layered hexagonal AlN doped with 41.7 cat% Lu, held flat, cell and ions relaxed to zero stress, single Al$_{28}$Lu$_{20}$N$_{48}$ SQS cell by r²SCAN+rVV10 (remark: the same calculation in HSE06 missed its lab check) → theoretical energy gap (counting any defect levels) 1.74 eV
the reaction MoO(OH)Cl2* → MoO2Cl2* + H* on Si-terminated tetragonal MoSi2(112) by optB88-vdW//rev-vdW-DF2 (remark: the same calculation in rev-vdW-DF2 missed its lab check) → transition-state energy relative to the adsorbed reactant 1.32 eV
pair of neutral Ar and Fe atoms in vacuum, lowest state found, a positive value means Fe is the positive end of the dipole by scalar-relativistic r²SCAN → electric dipole moment μ(r = 0.2 Å) -4.22 D, electric dipole moment μ(r = 0.25 Å) -4.65 D, electric dipole moment μ(r = 0.3 Å) -5.55 D, electric dipole moment μ(r = 0.35 Å) -3.41 D, electric dipole moment μ(r = 0.4 Å) -2.58 D, electric dipole moment μ(r = 0.45 Å) -2.28 D
MIM structure with a monoclinic ZrO$_2$(010) dielectric, TiN(001) electrodes and 5.5 × 10¹⁴ cm⁻² of excess O, O atom (bonded to 1 Ti at 1.78 Å and 1 Zr at 2.04 Å with an angle of 149°; 2.0 Å from the defect's centre; 2.0 Å into the monoclinic ZrO2(010) from the electrode's outer plane) at a Ti vacancy (in the electrode's outer plane) in a stack by PBEsol ΔSCF on r²SCAN geometries (remark: atoms' shifts narrowly missed their lab check; one small model of the interface; includes a wider rearrangement of the stack; atoms move off their sites) → O 1s core-level shift relative to the same atom in the defect-free structure 0.38 eV, O 1s core-level shift in the initial-state approximation, with respect to the same atom in the absence of the defect 0.26 eV, final-state contribution to the O 1s core-level shift relative to the same atom without the defect 0.12 eV
β-Si3N4(0001) with 6.0 NH2 and 6.0 NH per nm², etch step (*N)2HfF2 + H2O(g) → (*N)HfF2(OH) + *NH (H2O breaking the Hf-N back bond; once the site has reacted with 1 HF; Hf in place of the reacting Si atom; the site also has a dative bond to *NH; the site also has a dative bond to *NH2), 1.50 nm² cell by r²SCAN+rVV10 → E$_{HOMO}$ − E$_{vac}$ of the slab before reaction -4.73 eV, pre-reaction lowest unoccupied energy level of the slab with respect to vacuum -0.75 eV, change in surface-normal dipole per cell with products adsorbed vs. the pre-reaction surface (outward positive) -0.44 e Å
gaseous Cu(EtCp) by PBE0-D3(BJ) → magnitude of the dipole moment 2.14 D, E$_{HOMO}$ -5.46 eV, theoretical HOMO-LUMO energy gap 3.35 eV, ZPVE 364.2 kJ mol⁻¹, S°_298 381 J/(mol K), harmonic wavenumber of the strongest infrared band 768 cm⁻¹
COOH* dissociation into CO* and OH* on Rh(211) by r²SCAN+rVV10//rev-vdW-DF2 (remark: not checked against measurements; the slab's lower magnetic state isn't used) → energy of reaction with all species adsorbed separately -1.05 eV
amorphous Ga-Zn-O with Ga:Zn = 1:5, Zn atom (bonded to 3 O; 3.61 Å from the defect) at interstitial H (charge -1; as H on metal; nearest metals Zn at 1.6 Å, Zn at 1.7 Å, Zn at 3.2 Å, Zn at 3.2 Å and Zn at 3.2 Å) by HSE06 on r²SCAN geometries (remark: such values missed their lab check; a learned potential made the glass; usually not the lowest form at this charge) → nuclear quadrupole coupling constant C_Q of ⁶⁷Zn 56.7 MHz